First-principles data

At the r²SCAN ΔSCF on r²SCAN+rVV10 geometries level, a C atom (bonded to H, N and C; one of 2 alike) of intact adsorbed pyridine on bare Ge(100) p(2×2) surface with tilted dimers (adsorption density 0.78 nm⁻²) (remark: less sure, as electrons probably drifted into a level that the hole pulls down) shows a core-level C 1s binding energy (from the vacuum level of the adsorbate-free surface, calibrated to one measured line) of 290.63 eV.
At the binary-encounter-Bethe (BEB) theory on Hartree-Fock orbitals with an ωB97M-V threshold level, gaseous TaCl5(NMe3) (name: pentachloro(trimethylamine)tantalum) (remark: not checked against measurements; Hartree-Fock's electronic state may differ from DFT's) shows a peak total electron-impact ionization cross section of 28.3 Å² and an electron energy at the peak of the ionization cross section of 74 eV.
According to ωB97M-V//ωB97X-D3(BJ), formation of the Br⁺ fragment ion from gaseous GaBr2⁺ by neutral loss of GaBr (remark: not checked against measurements) has a dissociation energy at 0 K of 5.31 eV.
According to PW6B95-D3(BJ)//ωB97X-D3(BJ), the addition reaction WO2Cl2 + HCl → WO(OH)Cl3 in the gas phase (remark: not checked against measurements) has a reaction enthalpy at 298 K of -37.5 kJ/mol.
According to r²SCAN-D4//ωB97X-D3(BJ), the gas-phase dissociative ionization e⁻ + Ru(MeCp)2 → Ru(MeCp) + MeCp⁺ + 2 e⁻ (remark: not checked against measurements; a ground state's spin is unsure) has a thermochemical threshold energy at 0 K of 13.64 eV.
According to ωB97M-V/C-PCM//B3LYP-D4, the Ge-Ge bond-breaking attack of OH⁻(aq) on the GeF3-GeH3 cluster model of germanium (with 3 extra explicit water molecules and 1 M etchant, via an associative route) (remark: this method missed its lab check) has a Gibbs energy of the reactant complex relative to the separated reactants (25 °C) of 41.6 kJ/mol, a Gibbs energy of the intermediate relative to the separated reactants (adduct, 25 °C) of -79.6 kJ/mol, a Gibbs energy of the second transition state relative to the separated reactants (Ge-O forms, Ge-Ge breaks and H transfer, 25 °C) of 48.6 kJ/mol and a Gibbs energy of the product complex relative to the separated reactants (25 °C) of -93.5 kJ/mol.
According to RPBE//rev-vdW-DF2, the surface reaction CHCH2CHC_ads → CCH2CHC_ads + H_ads on single-crystal Ir(211) has an activation barrier from the adsorbed reactant of 0.27 eV.
According to ωB97X-D3(BJ), gaseous Zn(allyl)Me⁻ (doublet, anion of: (allyl)(methyl)zinc) (remark: the ion is at best metastable) has a shortest Zn-C distance (center to ligand) of 2.025 Å, a longest Zn-C distance (center to ligand) of 3.756 Å and a C-Zn-allyl angle of 110 degrees.
According to ωB97M-V without VV10//ωB97X-D3(BJ), gaseous SnH3(CF3) (name: trihydrido(trifluoromethyl)tin) has a dipole moment of 2.55 D.
According to r²SCAN with semicore states, a Zn atom (bonded to 4 O at 1.95 to 2.10 Å) in amorphous GaZnO_x (Ga/Zn = 1/5) (melt-quench model no. 1, without defects) (remark: such values missed their lab check; a learned potential made the glass) has a quadrupole coupling C_Q of ⁶⁷Zn of 18.1 MHz.
According to r²SCAN+rVV10, Co(CO)3(NO) adsorbed on bare Cu(111) (coverage 1.14 per nm², intact) (remark: this method missed its lab check) has an adsorption energy (negative if bound) of -1.11 eV.
At the rev-vdW-DF2 level, the band of the Hf-O stretch of O bonded to Hf and three In (mixed with the skeletal bend at In bonded to six O; one mode per cell) at the reacting site after the step O-H* + HfCl4 → O-HfCl3* + HCl on hydroxyl-terminated bixbyite In2O3(111) with 3.4 bridging OH groups per square nanometer (supercell cross-section 1.8 nm²) (remark: not checked against measurements; noisy force constants; the product may have lower forms) shows an infrared intensity (per cell, field normal to the surface) of 110 km/mol.
According to PBE0-D3(BJ)//ωB97X-D3(BJ), the gas-phase dissociative electron attachment e⁻ + S(OH)(OEt) → S(OEt) + OH⁻ (remark: not checked against measurements) has a thermochemical threshold energy at 0 K of 1.46 eV.
At the B2GP-PLYP-D3(BJ)//ωB97X-D3(BJ) level, the reaction Fe(CO)3(NH3)(g) → Fe(CO)3(g) + NH3(g) (remark: not checked against measurements; spin-contaminated) shows a bond dissociation energy at 0 K of 0.85 eV.
According to r²SCAN+rVV10, N2O adsorbed on TiN(111) terminated by a NH monolayer that continues the N sublattice (1.08 intact molecules per nm²) (remark: an idealized termination) has a shortest nonbonded distance from adsorbate N to surface H of 2.46 Å, a largest change in N-O bond length on adsorption of 0.001 Å and a largest change in N-N bond length on adsorption of 0.000 Å.
At the transition-state theory on HSE06-D3(BJ)//r²SCAN+rVV10 level, the reaction C2H2N3* + H2 → triazole + H* at a full inhibitor layer of 1,2,4-triazole (bound by triazole + OH* → C2H2N3* + H2O; 2.7 per nm²) on amorphous Al2O3 with 7.2 OH per nm² (1.11 nm² cell, gas at 10 Pa) (remark: r2SCAN+rVV10 missed its lab check on layers' densities and losses; one patch of a glass that a learned potential made; the slab has a lower form) shows a log10 of the net rate per site in s⁻¹, ignoring competing reactions (150 °C) of -29.2, a log10 of the net rate per site in s⁻¹, ignoring competing reactions (250 °C) of -23.1, a log10 of the net rate per site in s⁻¹, ignoring competing reactions (350 °C) of -18.9 and a log10 of the net rate per site in s⁻¹, ignoring competing reactions (450 °C) of -15.9.